Computed values

[transition-state theory on rev-vdW-DF2//r²SCAN+rVV10] amorphous Si3N4 with 4.3 NH2 and 4.3 NH per nm², reaction C6H5S* + H2O → PhSH + OH* at a full inhibitor layer of benzenethiol (bound by PhSH + NH2* → C6H5S* + NH3; 3.4 per nm²), 1.16 nm² cell, gas at 10 Pa (remark: r2SCAN+rVV10 missed its lab check on layers' densities and losses; its edge-sharing tetrahedra may be unusually reactive; one patch of a glass that a learned potential made; the loss may only thin the layer; the slab has a lower form): log10 of the net rate per site in s⁻¹, ignoring competing reactions (150 °C) = -9.0, log10 of the net rate per site in s⁻¹, ignoring competing reactions (250 °C) = -7.1, log10 of the net rate per site in s⁻¹, ignoring competing reactions (350 °C) = -5.9, log10 of the net rate per site in s⁻¹, ignoring competing reactions (450 °C) = -4.9
[rev-vdW-DF2] the reaction SiCH3* → CH3* + Si* on Mo(110) (remark: not checked against measurements): reaction energy (each species adsorbed separately) = -0.04 eV
[r²SCAN+rVV10] AbA/CaC/AcA/CaC polytype of 4-layer MoS2, sites lettered from the bottom, anions in capitals: spacing between the facing atomic planes of layers 1 and 2 (from the bottom) = 3.098 Å, spacing between the facing atomic planes of layers 2 and 3 (from the bottom) = 3.110 Å, spacing between the facing atomic planes of layers 3 and 4 (from the bottom) = 3.117 Å
[transition-state theory on optB88-vdW//r²SCAN+rVV10] hydroxylated m-ZrO2(-111), bridging OH coverage 4.5 nm⁻², reaction [C4H9S]* + HfCl4 → Cl* + [C4H9S]HfCl3 at a full inhibitor layer of butanethiol (bound by BuSH + OH* → C4H9S* + H2O; 3.0 per nm²), 1.33 nm² cell, gas at 10 Pa (remark: not checked against measurements; no saddle was found; the adsorbed product is only the whole precursor, with a bridging ligand; the products lie above the transition state; with estimated vibrations): log10 of the net rate per site in s⁻¹, ignoring competing reactions (150 °C) = -18.9, log10 of the net rate per site in s⁻¹, ignoring competing reactions (250 °C) = -11.5, log10 of the net rate per site in s⁻¹, ignoring competing reactions (350 °C) = -6.5